Simulation summary

crystal; space group; system; method; remark; result
Sc4Ir3Ni; I4/mmm; -; r²SCAN+rVV10; -; density of electronic states g(E) within roughly 0.4 eV on either side of the Fermi level 0.407 states/eV per atom
Sc4O; Pm-3m; W substituting for Sc (12-fold site), 1 in 32; DFT (PBEsol); -; density of electronic states g(E) within roughly 0.4 eV on either side of the Fermi level 1.291 states/eV per atom
diiron silicide (Fe2Si); P-3m1, No. 164; As-on-Si substitution, 1 in 12; DFT (PBEsol); -; "density of electronic states g(E) within roughly 0.4 eV on either side of the Fermi level 0.679 states/eV per atom; spin polarisation of the electronic states near the Fermi level 20.37 %; M_tot per cell 24.99 μ_B; highest spin magnetic moment among all atomic sites 2.590 μ_B"
Sr3RuSb2O6; P-3m1, No. 164; -; HSE06 hybrid DFT; -; density of electronic states g(E) within roughly 0.4 eV on either side of the Fermi level 0.211 states/eV per atom
PtAu2Sn3; R-3c; Ga substituting for Sn, 1 in 12; r²SCAN+SOC; -; density of electronic states g(E) within roughly 0.4 eV on either side of the Fermi level 0.364 states/eV per atom
Pb3GeTe12; I4/mmm, No. 139; -; SG4; -; density of electronic states g(E) within roughly 0.4 eV on either side of the Fermi level 0.433 states/eV per atom
LaPdGeN; P4/nmm, No. 129; -; HSE06 hybrid DFT; -; density of electronic states g(E) within roughly 0.4 eV on either side of the Fermi level 0.297 states/eV per atom
Nb3Mo3PtAl; R3, No. 146; -; r²SCAN+SOC; -; density of electronic states g(E) within roughly 0.4 eV on either side of the Fermi level 0.996 states/eV per atom
L12 Pt3Al; -; -; r²SCAN+SOC; -; density of electronic states g(E) within roughly 0.4 eV on either side of the Fermi level 0.558 states/eV per atom
TiNb3C2N2; I4/mmm, No. 139; neutral N interstitial, 32-atom cell; OFR2; -; density of electronic states g(E) within roughly 0.4 eV on either side of the Fermi level 0.382 states/eV per atom
Ti3Mn8Ga; P3m1, No. 156; Mg-on-Ti substitution (next to 12 Mn and 4 Ti), 1 in 9; DFT (PBEsol); -; density of electronic states g(E) within roughly 0.4 eV on either side of the Fermi level 1.095 states/eV per atom
Cr3WMo2C6; P3m1, No. 156; neutral Mo-site vacancy (site 1 of 2), 48-atom cell; r2SCAN meta-GGA; -; density of electronic states g(E) within roughly 0.4 eV on either side of the Fermi level 0.316 states/eV per atom
Mg2Ir5B2Ge; P4/mbm, No. 127; -; SCAN+rVV10; -; density of electronic states g(E) within roughly 0.4 eV on either side of the Fermi level 0.137 states/eV per atom
TaMo2ReSe8; Pmm2, No. 25; neutral Se-site vacancy (next to 1 Mo and 2 Ta), 24-atom cell; r²SCAN+rVV10; -; "density of electronic states g(E) within roughly 0.4 eV on either side of the Fermi level 0.280 states/eV per atom; spin polarisation of the electronic states near the Fermi level -1.63 %; M_tot per cell 1.123 μ_B; highest spin magnetic moment among all atomic sites 0.333 μ_B"
B6N3P2As; P3m1; -; HSE06 hybrid DFT; -; density of electronic states g(E) within roughly 0.4 eV on either side of the Fermi level 0.013 states/eV per atom
1T-ZrTe2; P-3m1; K substituting for Zr, 1 in 9; LDA (VWN); -; density of electronic states g(E) within roughly 0.4 eV on either side of the Fermi level 0.396 states/eV per atom
Ta3V2CN4; P-6m2; -; HSE06 hybrid DFT; -; density of electronic states g(E) within roughly 0.4 eV on either side of the Fermi level 0.289 states/eV per atom
Zr5O8; R-3m, No. 166; -; vdW-DF-cx; -; density of electronic states g(E) within roughly 0.4 eV on either side of the Fermi level 0.224 states/eV per atom
IrRhCuSi; F-43m, No. 216; neutral Cu-on-Rh antisite defect, 32-atom cell; r²SCAN+SOC; doubtful: the average over energy may be far from the value at the Fermi level itself, and can even change the other way; density of electronic states g(E) within roughly 0.4 eV on either side of the Fermi level 0.343 states/eV per atom
Ni2Ge; P63/mmc; Cr substituting for Ge, 25% Cr; DFT-LDA; -; "density of electronic states g(E) within roughly 0.4 eV on either side of the Fermi level 0.806 states/eV per atom; spin polarisation of the electronic states near the Fermi level 17.25 %; M_tot per cell 2.229 μ_B; highest spin magnetic moment among all atomic sites 1.623 μ_B"
ScHfPd4Si2; Amm2, No. 38; -; SOGGA; -; density of electronic states g(E) within roughly 0.4 eV on either side of the Fermi level 0.465 states/eV per atom
Ta2Nb9; C2/m; -; SCAN; -; density of electronic states g(E) within roughly 0.4 eV on either side of the Fermi level 1.390 states/eV per atom
Na2PdNiO4; P2/m; Cu substituting for Pd, 25% Cu; TASK; -; "density of electronic states g(E) within roughly 0.4 eV on either side of the Fermi level 0.289 states/eV per atom; spin polarisation of the electronic states near the Fermi level -5.46 %; M_tot per cell 9.002 μ_B; highest spin magnetic moment among all atomic sites 1.510 μ_B"
Sc3Pt2Au; P4/mmm, No. 123; neutral Au-on-Pt antisite defect, 24-atom cell; HSE06 hybrid DFT; -; density of electronic states g(E) within roughly 0.4 eV on either side of the Fermi level 0.453 states/eV per atom